At the r²SCAN+rVV10 level, Pt_Pd in Pd3V in Pm-3m (1 in 24) (remark: doubtful: the cells may be in different spin or electronic states, so their differences needn't come from the stated change) shows an electronic DOS in a window of about ±0.4 eV centered on the Fermi energy of 0.943 states/eV per atom, a spin polarization near EF of 54.46 % and a largest single-site spin moment (m_max) of 1.694 Bohr magnetons.